r2SCAN run on MgInAlO4 (space group P4_122) finished: mean Mg Bader volume = 5.4 Å³, mean In Bader volume = 11.3 Å³, mean Al Bader volume = 3.2 Å³, mean O Bader volume = 14.3 Å³
r2SCAN+rVV10 run on La6BiSb3As2 (space group C2/m) finished: mean La Bader volume = 24.1 Å³, mean Bi Bader volume = 44.5 Å³, mean Sb Bader volume = 44.3 Å³, mean As Bader volume = 38.2 Å³
r2SCAN+rVV10 run on C6H11NO4 (space group C2) finished: mean C Bader volume = 7.1 Å³, mean H Bader volume = 5.0 Å³, mean O Bader volume = 16.9 Å³, mean N Bader volume = 12.4 Å³
r2SCAN+rVV10 run on antiperovskite Ba3SnO (space group Pm-3m) finished: mean Ba Bader volume = 28.9 Å³, mean Sn Bader volume = 57.8 Å³, mean O Bader volume = 16.1 Å³